Compound & Symmetry & System & Method & Remark & Result \\
\hline
Al1 B1 Mn1 & No. 12 & - & PET-OMat-S (machine-learned potential) & without LO-TO splitting & highest optical phonon frequency at Γ 930 cm^-1 \\
Fe12 Zr1 & No. 71 & neutral N interstitial (N$_{i}$), 26-atom cell & r2SCAN+rVV10 & - & near-Fermi-level density of states (DOS, window half-width ≈ 0.4 eV) 0.508 states/eV per atom; spin polarization near the Fermi level -31.63 %; net spin magnetisation per cell 60.87 μB; maximum local spin moment 2.904 μB \\
B1 Fe1 Sr1(100) surface & No. 129 & 3.7 Å film & GGA-PBEsol & - & mean nearest-neighbour distance 2.185 Å; height difference between the highest and lowest nuclei in the film 1.770 Å; shortest interatomic distance d$_{min}$ 1.862 Å \\
Ba3Sr3SnPb2Ge3 & C2 & - & r²SCAN & - & average distance d$_{avg}$ from Sn to the 2 nearest atoms 2.814 Å; average distance d$_{avg}$ from Pb to the 2 nearest atoms 2.897 Å \\